{"compound": "SrLaPd2P2", "space_group": "P63/mmc", "method": "r²SCAN", "imaginary part of the interband dielectric function at 3 eV": 7.2, "imaginary part of the interband dielectric function at 5 eV": 7.0}
{"compound": "BaLa2Rh9", "space_group": "R-3m", "method": "r²SCAN", "imaginary part of the interband dielectric function at 0.5 eV": 89, "imaginary part of the interband dielectric function at 0.75 eV": 62, "imaginary part of the interband dielectric function at 1 eV": 48, "imaginary part of the interband dielectric function at 1.25 eV": 46, "imaginary part of the interband dielectric function at 1.5 eV": 38, "imaginary part of the interband dielectric function at 2 eV": 27}
{"compound": "La5Au2Ga", "space_group": "I4/mcm", "method": "r²SCAN", "EFG tensor eigenvalue Vzz for Ga [×10²¹ V/m²]": -0.59, "quadrupole asymmetry parameter for gallium": 0.00, "magnitude of the Ga quadrupole coupling constant [MHz]": 2.44, "highest Ga NQR frequency [MHz]": 1.22}
{"compound": "IrTe7Cl7", "space_group": "P-1", "method": "r2SCAN+rVV10", "NN Te–Cl separation [Å]": 2.37, "NN Ir–Te separation [Å]": 2.62, "NN Te–Te separation [Å]": 2.79}
{"compound": "SrCdMnF6", "space_group": "P42nm", "method": "r2SCAN+U", "distance to the convex hull [meV/atom]": 71, "mass density [g/cc]": 4.31}
{"compound": "GeSi2As3", "space_group": "C2/m", "method": "r2SCAN+rVV10", "mean Bader charge on germanium atoms [e]": 0.25, "mean Bader charge on silicon atoms [e]": 0.82, "mean Bader charge on arsenic atoms [e]": -0.63}
{"compound": "C6H8CdClO3P", "space_group": "C2/c", "method": "r2SCAN+rVV10", "b-axis hole effective mass [m₀]": 3.6, "hole effective mass at 2° from the c axis [m₀]": 24}
{"compound": "HfVSn4", "space_group": "I4/mcm", "method": "r²SCAN", "net magnetization [T]": 0.081, "spin polarization ratio at the Fermi level [%]": -62}
{"compound": "Cs2AgPbF6", "space_group": "Fm-3m", "method": "r²SCAN", "Fermi-level DOS including spin-orbit effects [per eV per atom]": 0.16}
{"compound": "NiRh4IrGa2", "space_group": "P4/mmm", "method": "r²SCAN", "bulk resistivity times mean free path along the axis where the product is largest [×10⁻¹⁶ Ω m²]": 25.1}
{"compound": "Sr10Al4Si6O", "space_group": "Immm", "method": "r²SCAN", "CIELAB lightness L*": 70, "colour parameter a*": 1, "CIE 1976 b* coordinate": 2, "chroma in the CIE L*a*b* colour space": 2}
{"compound": "LiLa4NiO8", "space_group": "Cmmm", "method": "r2SCAN+U", "Pugh's ductility index (B/G)": 1.80, "longitudinal sound velocity vL [km s⁻¹]": 6.12, "shear wave velocity [km s⁻¹]": 3.46, "average elastic wave velocity vm [km s⁻¹]": 3.85, "characteristic Debye temperature Θ [K]": 487, "κph,min [W/(m K)]": 1.3}
{"compound": "Pd5PtIn2", "space_group": "Pbam", "method": "r²SCAN", "electronic density of states at the Fermi level N(EF) [per eV per atom]": 0.75}
{"compound": "Y2Te2Se", "space_group": "Ibam", "method": "r2SCAN+rVV10 shifted to the HSE06 gap", "index of refraction along a at a wavelength of 589 nm": 3.18, "refractive index along the b axis at 589 nm": 3.42, "index of refraction along c at a wavelength of 589 nm": 3.37}
{"compound": "PdPt2Ag", "space_group": "P4/mmm", "method": "r²SCAN", "mean Bader charge on palladium atoms [e]": 0.10, "mean Bader charge on platinum atoms [e]": -0.20, "mean Bader charge on silver atoms [e]": 0.29}
{"compound": "NiSO3·6H2O", "space_group": "R3", "method": "r2SCAN+U+rVV10", "bulk modulus B0 [GPa]": 40}
{"compound": "RuZn3", "space_group": "I4/mmm", "method": "r²SCAN", "imaginary part of the interband dielectric function at 3 eV": 14, "imaginary part of the interband dielectric function at 5 eV": 11}
{"compound": "LaPd", "space_group": "Cmcm", "method": "r²SCAN", "bulk resistivity times mean free path along the axis where the product is largest [×10⁻¹⁶ Ω m²]": 17.8}
{"compound": "ZrMnGe2", "space_group": "P4/nmm", "method": "r²SCAN", "net magnetic moment μ [μ_B/atom]": 0.00}
{"compound": "PbPaWO6", "space_group": "P-31c", "method": "HSE", "calculated Eg [eV]": 1.01}
{"compound": "LaZn4Ge3", "space_group": "P4/mmm", "method": "r²SCAN", "La 5d partial density of states at the Fermi level per eV per La atom": 0.35, "La 4f partial density of states at the Fermi level per eV per La atom": 0.13, "Zn 3d partial density of states at the Fermi level per eV per Zn atom": 0.007, "Ge 4s partial density of states at the Fermi level per eV per Ge atom": 0.023, "Ge 4p partial density of states at the Fermi level per eV per Ge atom": 0.18}
{"compound": "KNa2MnS4", "space_group": "I-42m", "method": "r2SCAN+rVV10", "density-of-states mass of conduction electrons [m₀]": 3.6, "effective DOS Nc (T = 300 K) [per cm³]": 1.7e+20, "energy distance to the next-lowest conduction band with the same spin orientation [eV]": 0.08, "mh* [m₀]": 3.5, "density of states effective mass of holes [m₀]": 4.8, "Nv at 300 K [per cm³]": 2.6e+20}
{"compound": "Y2AuSi", "space_group": "Amm2", "method": "r²SCAN", "mean Bader charge on yttrium atoms [e]": 1.72, "mean Bader charge on gold atoms [e]": -1.91, "mean Bader charge on silicon atoms [e]": -1.54}
{"compound": "Ag3MnPd3O8", "space_group": "C2/m", "method": "r²SCAN", "n(Ag 4d) per atom summed over filled states": 9.7, "occupied Ag 4d band centre relative to EF [eV]": -3.87, "n(Mn 3d) per atom summed over filled states": 4.8, "occupied Mn 3d band centre relative to EF [eV]": -4.54, "n(Pd 4d) per atom summed over filled states": 8.2, "occupied Pd 4d band centre relative to EF [eV]": -3.88}